Simulation summary

Compound, Case, Functional, Remark, Fermi-contact hyperfine coupling a for silicon-29 [MHz], Anisotropic part b of the silicon-29 hyperfine interaction (where A∥ = a + 2b) [MHz]
elemental silicon-I, "(S_Si + C_i) complex, charge +1, spin 1/2, about Cs symmetry, nucleus: Si with 1 C at 1.89 Å and 3 Si at 2.34 to 2.43 Å, 1.89 Å from the atom with the most spin", DD-PBE0 on HSE06 geometries, the isotropic part lacks core polarization, 20.2, 1.06